Computed values

* (101)-oriented La2Rh2Pd surface (space group #127), 6.9 Å thin film: DFT (r2SCAN) nearest-neighbor distance averaged over all atoms 2.600 Å, geometric slab thickness excluding atomic radii 6.425 Å, shortest nearest-neighbor distance 2.349 Å
* Au3Sn2Sb (space group #15): DFT (PBEsol) (remark: without LO-TO splitting) ω_max(Γ) 157 cm⁻¹
* RuNbO4 (space group #113): hybrid DFT (HSE06) wavenumber of the lowest-lying optical phonon at the Brillouin zone centre (negative if imaginary) -1060 cm⁻¹
* PbSbO2I (space group #63): AM05 conduction-band effective mass 0.38 m₀
* BaPt2P2 (space group #139), neutral P interstitial, supercell of 25 atoms: HISS density of states within about 0.4 eV of the Fermi energy 0.195 states/eV per atom
* double perovskite Ba2MgUO6, substitutional H on the O site, on 1 of 18 sublattice sites: DFT (r2SCAN) (remark: doubtful: it includes the strain energy of another functional's geometry) substitution energy E_sub 4.12 eV
* Ca4Pd2N (space group I4/mmm), neutral N vacancy, 35-atom cell, from the pure elements: MACE-MPA-0 (machine-learned potential) defect formation enthalpy ΔHf 1.34 eV
* Ba2Sr2SnS5 (space group #8): PET-OMat-S (machine-learned potential) highest zone-center phonon frequency of the computed cell 219.6 cm⁻¹
* Cd3SSeTe (space group #9): Stillinger-Weber (force field) atomic volume 28.6 A^3/atom
* BaAl2Se2Te2 (space group #66): mBEEF atomic volume 34.0 A^3/atom
* (100)-oriented HgZn2Te3 surface (space group #119), 4.4 Å thin film: DFT (PBEsol) surface energy σ 0.24 J m⁻²
* NdTeCl, (001)-cut slab, around 8 angstroms thick, outermost tellurium swapped out for selenium: DFT (PBEsol) VBM depth below vacuum 5.63 eV
* HfTaGe (space group P4/nmm), (001) surface, 14.8 Å film: MGGAC work function Φ 2.85 eV
* SrMg2Cu2Sn2 (space group #166): HISS density of states within about 0.4 eV of the Fermi energy 0.159 states/eV per atom
* (100)-oriented BeZn3Se4 surface (space group #121), 5.5 Å thin film: DFT (r2SCAN) surface energy σ 1.15 J m⁻²
* HfTaNbTe6 (space group #8): rev-vdW-DF2 atomic volume 27.4 A^3/atom
* PdAu (space group C2/m): DFT-LDA density of states within about 0.4 eV of the Fermi energy 1.002 states/eV per atom
* Hg2SnGeAs4 (space group #82): AM05 (remark: doubtful: it includes the strain energy of another functional's geometry) formation energy per atom -0.09 eV atom⁻¹
* Ca3Cu4Si2 (space group C2/m), (010) surface, 6.0 Å film: SG4 work function Φ 3.50 eV
* Ag2SeO4 (space group Fddd), (001) surface, 6.3 Å film: DFT (r2SCAN) VBM depth below vacuum 6.86 eV
* ordered NbAs0.125P0.875 (space group #1), neutral P vacancy (site 1 of 4), supercell of 32 atoms: DFT (PBEsol) avg. 1NN radial relaxation around the defect (+ outward, − inward) 0.011 Å, maximum displacement of a host atom from its unrelaxed position 0.051 Å
* Cs3Ag3P2 (space group #166): hybrid DFT (HSE06) calculated largest energy gap near the Fermi level 2.110 eV, calculated HOMO-LUMO gap 2.110 eV
* V7Ge (space group #200), substitutional Al on the Ge site, on 1 of 4 sublattice sites: HSE12s density of states within about 0.4 eV of the Fermi energy 0.759 states/eV per atom
* L12 VCo3, substitutional Pt on the vanadium site, on 1 of 8 sublattice sites: DFT (PBEsol) substitution energy E_sub 1.97 eV
* Ba2Cd2Se3SO16 (space group #1): DFT (r2SCAN) (remark: doubtful) reciprocal of the direction-averaged inverse hole effective mass 3.724 m₀
* Ti4Ta3NbC8 (space group P-1), neutral Ti vacancy (site 2 of 2), 32-atom cell, from the pure elements: PET-OMAD-S (machine-learned potential) defect formation enthalpy ΔHf 7.04 eV
* Nb2W2Mo3C7 (space group P3m1): HSE12 density of states within about 0.4 eV of the Fermi energy 0.245 states/eV per atom
* (11-20)-oriented TiPd4Al3 surface (space group #166), 8.7 Å thin film: HSE12 density of states within about 0.2 eV of the Fermi energy 0.302 states/eV per atom
* BaPtO3 (space group #186): SevenNet-l3i5 (machine-learned potential) Voigt–Reuss–Hill shear modulus 22.16 GPa, Young's modulus E in the Hill approximation 59.44 GPa, C11 93.15 GPa, C12 32.50 GPa, C13 39.05 GPa, C33 182.6 GPa
* SnGe3S2Te2 (space group #6), substitutional Se on the S site (5-fold site), on 1 of 8 sublattice sites: DD-r2SCANH+SOC calculated largest energy gap near the Fermi level 0.649 eV, calculated HOMO-LUMO gap 0.649 eV
* Mg2TiSiN4 (space group #31), substitutional O on the N site (site 1 of 3), on 1 of 16 sublattice sites: DD-RSH-CAM calculated HOMO-LUMO gap 3.324 eV, total magnetic moment per cell 1 μ_B, highest spin magnetic moment among all atomic sites 0.878 μ_B
* TlCrO2Cl2 (space group Pmm2), sheet, 1 layer: rVV10 formation energy per atom -1.18 eV atom⁻¹